- protonolysis reaction SiH₂I₂(g) + H₂O₂(g) → SiH₂IOOH(g) + HI(g): ωB97X-D3(BJ) reaction entropy at 298 K and 1 bar -8.7 J/(mol K), zero-point contribution to the reaction enthalpy -10.6 kJ/mol
- gas-phase protonolysis MoOCl₃ + CH₃CH(CH₃)OH → MoO(CH₃CH(CH₃)O)Cl₂ + HCl: ωB97X-D3(BJ) reaction entropy at 298 K and 1 bar -42.2 J/(mol K), zero-point contribution to the reaction enthalpy -9.5 kJ/mol
- gas-phase abstraction Sc(Me-amd)Cp2 + OH → Sc(CH3NC(CH2)NCH3)Cp2 + H2O, Me-amd: N,N'-dimethylacetamidinate: ωB97X-D3(BJ) reaction entropy at 298 K and 1 bar -3.9 J/(mol K), zero-point contribution to the reaction enthalpy -2.0 kJ/mol
- gas-phase protolysis Pt(MeCp)(CH3)3 + H2O2 → Pt(MeCp)(CH3)2(OOH) + CH4: ωB97X-D3(BJ) reaction entropy at 298 K and 1 bar -30.4 J/(mol K)
- exchange reaction Mo(CH₃)₃Cl₂(g) + Al(CH₃)₃(g) → Mo(CH₃)₄Cl(g) + Al(CH₃)₂Cl(g): ωB97X-D3(BJ) reaction entropy at 298 K and 1 bar -3.9 J/(mol K), zero-point contribution to the reaction enthalpy 6.2 kJ/mol
- gas-phase ligand exchange between RhCl₃ and Al(N(CH₃)₂)3 to form Rh(N(CH₃)₂)Cl₂ and Al(N(CH₃)₂)2Cl: ωB97X-D3(BJ) (remark: a ground state's spin is unsure) reaction entropy at 298 K and 1 bar 38.5 J/(mol K), zero-point contribution to the reaction enthalpy -1.1 kJ/mol
- gas-phase oxidative addition Pt(acac)2 + CH4 → PtH(acac)2(CH3), acac: acetylacetonate: ωB97X-D3(BJ) reaction entropy at 298 K and 1 bar -120.4 J/(mol K), zero-point contribution to the reaction enthalpy 3.9 kJ/mol
- protonolysis reaction WOF₄(g) + H₂O₂(g) → WO(OOH)F₃(g) + HF(g): ωB97X-D3(BJ) reaction entropy at 298 K and 1 bar -15.0 J/(mol K), zero-point contribution to the reaction enthalpy -4.6 kJ/mol
- protonolysis reaction TaI₅(g) + CH₃SH(g) → Ta(CH₃S)I₄(g) + HI(g): ωB97X-D3(BJ) reaction entropy at 298 K and 1 bar -12.0 J/(mol K), zero-point contribution to the reaction enthalpy -4.6 kJ/mol
- insertion channel of the gas-phase GeH₂ + MoCl₅ reaction leading to Mo(GeH₂Cl)Cl₄: ωB97X-D3(BJ) (remark: the bond is only partly broken in the product) reaction entropy at 298 K and 1 bar -165.5 J/(mol K), zero-point contribution to the reaction enthalpy 15.4 kJ/mol
- exchange reaction AlH(CH₃)₂(g) + SiH₄(g) → AlH₂(CH₃)(g) + SiH₃CH₃(g): ωB97X-D3(BJ) reaction entropy at 298 K and 1 bar 3.4 J/(mol K), zero-point contribution to the reaction enthalpy 2.0 kJ/mol
- the gas-phase ligand exchange WH(O)Cl3 + BH3 → WH2(O)Cl2 + BH2Cl: ωB97X-D3(BJ) reaction entropy at 298 K and 1 bar 18.1 J/(mol K), zero-point contribution to the reaction enthalpy 3.7 kJ/mol